First-principles data

Compound & Space group & Case & Functional & Remark & Result \\
\hline
gaseous Ge(SiCl3)Cl3 & - & name: trichloro(trichlorosilyl)germane & binary-encounter-Bethe (BEB) theory on Hartree-Fock orbitals with an ωB97M-V threshold & this method missed its lab check & peak total electron-impact ionization cross section 22.3 Å² \\
Mo_5/GaN(10-10) (clean surface) & - & most favorable adsorption geometry found, cluster unreacted with the surface & rev-vdW-DF2 & the same calculation in r2SCAN+rVV10 missed its lab check; the intact adatom is only metastable; rests on an intact structure that is metastable against reacting with the surface & energy to detach one atom as an isolated adatom 2.18 eV \\
monoclinic Ga$_2$O$_3$ & - & iron incorporated on the gallium sublattice paired with sulfur incorporated on the oxygen sublattice, charge 0, spin 5/2, on the O site with 3 Ga at a mean 1.91 Å and the Ga site with 6 O at a mean 2.00 Å, about C1 symmetry, nucleus: O with 3 Ga at 1.86 to 2.10 Å and 1 Fe at 2.15 Å, 2.15 Å from the atom with the most spin & HSE06 & - & principal ¹⁷O hyperfine value (smallest in size) -7.62 MHz; principal ¹⁷O hyperfine value (middle in size) -7.83 MHz; principal ¹⁷O hyperfine value (largest in size) -15.4 MHz; core-polarization part of the isotropic ¹⁷O hyperfine coupling 1.82 MHz \\
HfZrO4 & Pc & La on Hf's site next to interstitial H, polar orthorhombic phase, Hf and Zr in alternate (001) planes, charge +1, spin 1/2, about C1 symmetry, nucleus: Zr with 7 O at 2.01 to 2.35 Å, 2.11 Å from the atom with the most spin & HSE06 & a lower, rearranged state exists; the isotropic part lacks core polarization & axial ⁹¹Zr hyperfine coupling b (A∥ = a + 2b) 0.89 MHz \\
GeO2 on Ge(001) & - & Ge atom (bonded to 3 O at 1.75 to 1.77 Å and 1 Ge at 2.51 Å; 1.4 Å from the defect's centre; 2.9 Å into the amorphous GeO2 from the interface) at an O vacancy (charge 0; 1.5 Å into the amorphous GeO2 from the interface) in a stack & HSE06 & one small model of the interface & intrinsic-atomic-orbital (IAO) charge of Ge (ground state) 1.29 e \\
bare In0.5Ga0.5As(110) & - & etch step COF2(g) → COF (on 1 As) + F (on 1 In) (COF2 breaking its C-F bond), 1.46 nm² cell & r2SCAN+rVV10 & the alloy is an ordered stand-in; the saddle covers only a later part of the step & change in the cell's outward dipole (at the transition state, from the surface before the step) -0.18 e Å \\
Hf diffusion in bulk fcc Rh & - & - & r2SCAN & this method missed its lab check & energy of the substitutional Hf above the most stable state of Hf there 0.00 eV; energy of the pair of substitutional Hf and a vacancy on Rh sites above the most stable state of Hf there 1.67 eV \\
pristine Co(0001) & - & band of the antisymmetric Co-O stretch of O bonded to three Co (2 modes per cell) at the reacting site after the step MoO2Cl2 → MoOCl2* + O*, computational cell 0.8 nm² in area & r2SCAN+rVV10 & the product may have lower forms & mean length of the stretching bonds 1.855 Å; Cartesian force constant between the bond's two atoms (along the bond) 9.7 eV/Å² \\
a-Al$_2$O$_3$/ML-MoS$_2$ & - & Al atom (bonded to 3 O at 1.71 to 1.86 Å and 1 S at 2.23 Å; bonded to the added S; 2.1 Å into the amorphous Al2O3 from the interface) at S on O's site (charge 0; 1.0 Å into the amorphous Al2O3 from the interface) in a stack & r2SCAN ΔSCF on HSE06+D3(BJ) geometries & atoms' shifts narrowly missed their lab check; one small model of the interface; the frozen core made Al's shifts 12% off in test molecules & core-level Al 2p binding-energy shift (relative to the mean line inside the amorphous Al2O3 without the defect) -0.92 eV \\
amorphous In-Ga-Zn oxide (In:Ga:Zn = 1:4:1) & - & O atom (bonded to 1 In, 1 Ga and 1 Zn; 1.52 Å from the defect) at interstitial H (charge +1; as a hydroxyl; nearest metals Ga at 2.3 Å, In at 2.5 Å, In at 2.5 Å, Ga at 2.6 Å and Ga at 2.8 Å) & LAK on r2SCAN geometries & such values missed their lab check; a learned potential made the glass & quadrupole coupling C_Q of ¹⁷O 3.18 MHz \\
Ti & P6$_3$/mmc & interstitial sulfur diffusion, highest-D direction, (001) in-plane & r2SCAN + harmonic transition-state theory & not checked against measurements & log10 of the diffusivity in m²/s (100 °C) -21.7; log10 of the diffusivity in m²/s (400 °C) -14.6; log10 of the diffusivity in m²/s (800 °C) -11.3; activation energy of diffusion (Arrhenius slope at 400 °C) 1.17 eV; log10 of the diffusion prefactor D0 in m²/s (400 °C) -5.8 \\
gaseous MoCl5(py) & - & name: pentachloro(pyridine)molybdenum & binary-encounter-Bethe (BEB) theory on Hartree-Fock orbitals with an ωB97M-V threshold & not checked against measurements; its ionization threshold is unsure & electron-impact ionization rate coefficient (Maxwellian electrons, kT = 2 eV) 5.3e-16 m³/s; electron-impact ionization rate coefficient (Maxwellian electrons, kT = 3 eV) 4.9e-15 m³/s; electron-impact ionization rate coefficient (Maxwellian electrons, kT = 5 eV) 3.6e-14 m³/s; electron-impact ionization rate coefficient (Maxwellian electrons, kT = 10 eV) 2e-13 m³/s \\
Pt_S point defect in suspended monolayer 1T-SnS$_2$ & - & - & dielectric-dependent range-separated hybrid r2SCAN & such values missed their lab check & transition level above valence band (+2/0) 1.15 eV; transition level below conduction band (+2/0) 2.43 eV; transition level relative to the vacuum level (+2/0) -6.87 eV \\
cubic GaSb & - & interstitial lithium atom & r2SCAN+rVV10 with HSE06 band edges + a hydrogenic model with r2SCAN's band mass & an unsure finite-size correction; a lower state may be missing; spin-orbit coupling matters here, and is left out & transition level above valence band (+1/0) 0.88 eV; transition level below conduction band (+1/0) 0.00 eV \\
the gas-phase oxidative addition IrCp + H2O → IrHCp(OH) & - & - & transition-state theory with Eckart tunneling on ωB97M-V//ωB97X-D3(BJ) & this method missed its lab check on rates; needs a change of spin, so may be far slower; another path, which needs no crossing of spins, may set the rate; overstated, as the saddle lies below the reactants; may be far slower at low pressure; strong spin-orbit coupling is left out & log10 of the rate constant in cm³ molecule⁻¹ s⁻¹ (100 °C, singlet path, high-pressure limit) -9.3; log10 of the rate constant in cm³ molecule⁻¹ s⁻¹ (200 °C, singlet path, high-pressure limit) -9.5; log10 of the rate constant in cm³ molecule⁻¹ s⁻¹ (300 °C, singlet path, high-pressure limit) -10.0; log10 of the rate constant in cm³ molecule⁻¹ s⁻¹ (400 °C, singlet path, high-pressure limit) -10.5 \\
cubic Sc$_2$O$_3$ & Ia-3 & ruthenium incorporated on the scandium sublattice, site 8a, first coordination shell 6 × O, average site–O distance 2.12 Å & HSE06 & - & distance from the Ru atom to its nearest neighbour, O (charge -1) 2.17 Å; displacement of the Ru atom from the lattice site (charge -1) 0.00 Å; distance from the Ru atom to its nearest neighbour, O (charge -3) 2.12 Å; displacement of the Ru atom from the lattice site (charge -3) 0.33 Å \\